Calculations on La$_2$Rh$_2$O$_7$ in Fd$\bar{3}$m, no. 227 with DFT (r2SCAN) yield a magnetic moment per atom of 0.18 μ_B/atom.
With DFT (r2SCAN), we obtain for Y$_4$MgRh in F$\bar{4}$3m, no. 216 a magnetic moment per atom of 0.10 μ_B/atom.